Simulation summary

At the PET-OMat-S (machine-learned potential) level, the Zr-Nb compound ZrNb in Pmm2, orthorhombic shows a formation enthalpy of 0.09 eV/atom. At the HSE06 level, Fe6Ge4Si2Ti in P6/mmm, hexagonal (remark: doubtful: this method may have relaxed the cell to another structure than the given one) shows an average volume per atom of 13.8 Å³/atom. At the PET-OMat-S (machine-learned potential) level, the Mo-Zn compound MoZn2 in Cmcm, orthorhombic shows a compression modulus of 124 GPa. At the SOGGA11 level, Pb8S5SeTe2 in P2/m shows a formation enthalpy of -0.43 eV/atom. At the rev-vdW-DF2 level, vanadium tin platinum sulfide (VSn2Pt2S10) in P-3m1, trigonal shows an average volume per atom of 20.0 Å³/atom. According to HSE06+D3(BJ), C12H16Cl2AuN4O2 in P-1, triclinic (at 4 GPa) has an average volume per atom of 8.5 Å³/atom. According to PBEsol, Cr2N4NbW4Zr in I4mm, tetragonal (-2.4% uniaxial strain along [001]) has an average volume per atom of 11.4 Å³/atom. According to PBEsol+D3, AsS in P63mc, hexagonal (remark: doubtful: it includes the strain energy of another functional's geometry) has a formation enthalpy of 0.32 eV/atom. Experiment gives As4S4 (realgar, P21/c) a formation enthalpy of -33.533 kcal/mol, or -0.18177 eV/atom (298 K). At the r²SCAN+D4 level, strontium oxide (SrO2) in Pa-3, cubic shows a reciprocal of the direction-averaged inverse hole effective mass of 1.663 m_e. According to SevenNet-l3i5 (machine-learned potential), bismuth niobium oxide (BiNbO4) in C2/c, monoclinic (+1.5% biaxial strain in the (010) plane, other dimensions held) has a strain energy of 5.423 meV per atom and a mean in-plane stress (negative in compression) of 4.052 GPa. At the r²SCAN level, Al5Sb3Se3 in Pmm2 (+1.6% uniaxial strain along [010]) shows a reciprocal of the direction-averaged inverse hole effective mass of 0.286 m_e, a strain energy of 1.650 meV per atom and a uniaxial stress (tension positive) of 1.159 GPa. According to LDA, ScAgS2 in P3m1 has a computed smallest valence-to-conduction band gap at the same k-point of 1.644 eV.